* trigonal GeSi<sub>4</sub>C (space group #156): GFN1-xTB (tight binding) density of states N(E) averaged over approximately E<sub>F</sub> ± 0.4 eV 0.073 states/eV per atom
* monoclinic HfZrTi<sub>4</sub>N<sub>6</sub> (space group #5): LDA density of states N(E) averaged over approximately E<sub>F</sub> ± 0.4 eV 0.394 states/eV per atom, formation energy referenced to the C2/c phases of HfTi<sub>2</sub>N<sub>3</sub> and ZrTi<sub>2</sub>N<sub>3</sub> -0.019 meV atom⁻¹